formula & system & method & remark & quadrupole coupling C_Q of ¹⁷O [MHz] \\
\hline
glassy InGaZnO4 & O atom (bonded to 1 In, 1 Ga and 1 Zn; 3.99 Å from the defect) at an O vacancy holding two H (charge 0; as two H on metals; the missing O was bonded to 2 In, 1 Ga and 1 Zn; nearest metals In at 2.1 Å, Zn at 2.2 Å, Ga at 2.3 Å, In at 2.6 Å and Zn at 3.0 Å) & LAK on r2SCAN geometries & such values missed their lab check; a learned potential made the glass & 4.00 \\
amorphous multicomponent oxide with In, Ga and Zn cations in a mole ratio of 3:1:2 & O atom (bonded to 3 In and 1 Zn at 2.13 to 2.20 Å), defect-free quenched configuration #7 & r2SCAN with semicore states & such values missed their lab check; a learned potential made the glass; the sign means little, as η is near 1 & 1.24 \\